DFT results

ordered Mg₀.₂Hg₀.₈S₀.₆Te₀.₄ [R3m] | r²SCAN0 | theoretical band gap: 0.49 eV
CaGeS₂O₈ [R-3m] | EV93 | hole mass (harmonic mean over directions): 1.419 m_e
Zr₃S₄Te₂ [P3m1], under an applied pressure of 6 GPa | r²SCAN+D3(BJ) | density of states within about 0.2 eV of the Fermi level: 0.236 states/eV per atom
MgGeO₃ [R3], R3 configuration, 88% heteroatomic pairs | SevenNet-0 (machine-learned potential) | energy of formation: -2.08 eV/atom; vs expt.: MgGeO3 (phase not stated): formation enthalpy = -1208.3 kJ/mol (298 K)